First-principles data

Crystal; Symmetry; Functional; Remark; Result
HgZn2S2Se; Imm2; r²SCAN; -; directionally averaged hole effective mass (harmonic mean) 0.277 m0
CdAgRhH6; F-43m; r²SCAN; -; directionally averaged hole effective mass (harmonic mean) 0.825 m0
GaTaO4; Cmmm; GGA-PBEsol; -; "directionally averaged hole effective mass (harmonic mean) 1.749 m0; shear modulus (VRH average) 100.7 GPa; Hill-averaged Young's modulus 259.8 GPa; VRH Poisson's ratio 0.290; polycrystalline longitudinal sound velocity 6.540 km s⁻¹"
magnesium manganese mercury telluride Mg₂MnHgTe₄; P3m1; TASK; not the ground state; "directionally averaged hole effective mass (harmonic mean) 0.346 m0; maximum spin magnetic moment on a single atom 4.572 Bohr magnetons"
lead tin mercury sulfide Pb₂Sn₂HgS₅; Cm; GGA-PBEsol; doubtful; directionally averaged hole effective mass (harmonic mean) 0.232 m0
CdGeS₄Tl₂; I-42m; r2SCAN+SOC; -; directionally averaged hole effective mass (harmonic mean) 0.767 m0
ordered MgSiP₀.₅Sb₁.₅; C2; OFR2; -; directionally averaged hole effective mass (harmonic mean) 0.229 m0
ordered Sc₀.₂₅In₀.₅Al₀.₂₅N; C2/m; DFT-LDA; -; directionally averaged hole effective mass (harmonic mean) 0.487 m0